Within r2SCAN+rVV10, AuK<sub>5</sub>O<sub>2</sub>Br<sub>2</sub> (space group Pbam) is found to have a ΔE<sub>hull</sub> of 0.0 meV atom⁻¹, a crystal binding energy relative to isolated atoms of 3.24 eV atom⁻¹, a volumetric mass density of 3.82 g/cc and a formation energy per atom including spin-orbit coupling of -1.527 eV atom⁻¹.